Computed values

According to r²SCAN+rVV10, Na3PO2S2 (Fmm2) has a magnetization M of 0.00 μB/atom.
At the r²SCAN+rVV10 level, Ca2NI (R-3m, no. 166) shows a magnetization M of 0.00 μB/atom.
At the r²SCAN level, MgNi3H (Pm-3m, no. 221) shows a magnetization M of 0.16 μB/atom.
According to r²SCAN+rVV10, CsRbSnO2 (P21/m, no. 11) has a magnetization M of 0.00 μB/atom.